Calculated properties

[DFT (PBEsol)] Cr₃GeP (space group Cmcm): mean atomic volume = 13.2 Å3/atom
[optB88-vdW] TiAu₆Sn (space group C2/m): average DOS within approximately ±0.2 eV of the Fermi level = 0.503 states/eV per atom